{"formula": "K2NaAlP2", "sg": "Ibam", "case": "(101) surface, ending in P over K2NaAl, from the bulk band edges", "xc": "r2SCAN+rVV10", "E_vac − E_CBM [eV]": 1.36}
{"formula": "tetragonal Cr₂CuO₄", "sg": "I4₁/amd, no. 141", "case": "(001) face, terminated by Cr₂O₄ over Cu, from the bulk band edges", "xc": "r²SCAN", "E_vac − E_CBM [eV]": 5.03}
{"formula": "Ti₂MnO₄", "sg": "I4₁/a, no. 88", "case": "(110) face, terminated by half a plane of Mn over O, from the bulk band edges", "xc": "r2SCAN+U", "E_vac − E_CBM [eV]": 3.18}
{"formula": "chiolite Al₃Na₅F₁₄", "case": "(101) face, terminated by F over F, F, Na, NaAl, Na, F, F, F, F, F and F, from the bulk band edges", "xc": "HSE06", "E_vac − E_CBM [eV]": 1.33}
{"formula": "AlInCu₂Se₃S", "sg": "P1, no. 1", "case": "(100) face, terminated by Se over In, Se and Al, from the bulk band edges", "xc": "r²SCAN", "E_vac − E_CBM [eV]": 4.46}
{"formula": "NbLaBa₂O₆", "sg": "C2/m, no. 12", "case": "(111) face, terminated by O over O and O, from the bulk band edges", "xc": "HSE06", "E_vac − E_CBM [eV]": 1.65}
{"formula": "ordered CdTe₀.₇₅S₀.₂₅", "sg": "Pmm2, no. 25", "case": "(001) face, terminated by half a plane of Cd over 2 Te, from the bulk band edges", "xc": "r2SCAN+rVV10", "E_vac − E_CBM [eV]": 4.28}
{"formula": "Nb₆SrK₂Cl₁₈", "sg": "R3̄, no. 148", "case": "(101̄1) face, terminated by Cl over 2 Cl, from the bulk band edges", "xc": "HSE06", "E_vac − E_CBM [eV]": 3.78}
{"formula": "Al₂Mg₂Se₅", "sg": "P3̄m1, no. 164", "case": "(0001) face, terminated by Se over Al, from the bulk band edges", "xc": "r2SCAN+rVV10", "E_vac − E_CBM [eV]": 3.35}
{"formula": "Ba₆SrZrB₆O₁₈", "sg": "R3̄, no. 148", "case": "(112̄0) face, terminated by half a plane of Ba₂O₂ over Ba, from the bulk band edges", "xc": "HSE06", "E_vac − E_CBM [eV]": -1.21}
{"formula": "Sr₃Si₂As₄", "sg": "C2/c, no. 15", "case": "(010) face, terminated by Sr over SrAs₂, from the bulk band edges", "xc": "HSE06", "E_vac − E_CBM [eV]": 2.54}
{"formula": "Sr₆CaZrB₆O₁₈", "sg": "R3̄, no. 148", "case": "(32̄1̄2) face, terminated by O over O, from the bulk band edges", "xc": "HSE06", "E_vac − E_CBM [eV]": 0.93}
{"formula": "Ba3Ir(CN)3", "sg": "P63/m", "case": "(0001) surface, ending in Ba3Ir(CN)3 over Ba3Ir(CN)3, from the bulk band edges", "xc": "HSE06", "E_vac − E_CBM [eV]": 1.30}
{"formula": "Ca2GaNbO6", "sg": "C2/m", "case": "(110) surface, ending in half a plane of Ga over O, from the bulk band edges", "xc": "r²SCAN", "E_vac − E_CBM [eV]": 1.91}
{"formula": "high-pressure cubic PdF₂", "case": "(100) face, terminated by F over Pd, from the bulk band edges", "xc": "r²SCAN", "E_vac − E_CBM [eV]": 5.28}
{"formula": "CuRbCl₃", "sg": "C2/c, no. 15", "case": "(100) face, terminated by RbCl over Cl, from the bulk band edges", "xc": "r²SCAN", "E_vac − E_CBM [eV]": 4.80}